When a vacant In site near the interface of Al2O3 with In-terminated InP(001) (site 1.2 Å inside InP from interface 1, where the upper (001) face of InP, terminated by cations, meets Al2O3, with 2 O and 2 P nearest neighbours) is calculated with HISS (remark: one site in one model; a metastable level in HSE06; the defect moves or rebonds away from this site; a charge may be bound only by the small cell; the same calculation in HSE06 missed its lab check), the transition level above valence band of InP (+3/+2) is 0.90 eV.